Simulation summary

When PtCs8 (space group I4/m, no. 87) (compare: mixture) is calculated with PBEsol against the same mixture relaxed again, the formation energy with respect to competing phases (PBEsol) is 89 meV per atom. When the (110) surface of rutile CrO2 (space group P42/mnm) is calculated with r2SCAN, the surface energy γ is 1.1 J/m2.